β-tridymite silica, +1.2% shear strain between [1-100] and [0001] / non-SCC DFTB (tight binding) / strain energy: 0.346 meV atom⁻¹ / shearing stress: 0.570 GPa
Pt₂SnHfS₈ (#15) / r2SCAN / E_form: -0.76 eV atom⁻¹
GaAl₃Y₄O₁₂ (#2) / HSE06+BSE / n at 589 nm including e–h interaction: 2.041
Pb₂NiCoCa (#131) / HSE12 / density of states within about 0.2 eV of the Fermi energy: 0.375 states/eV per atom / electron spin polarization in an energy window around EF: -0.50 % / largest on-site spin moment: 1.979 μB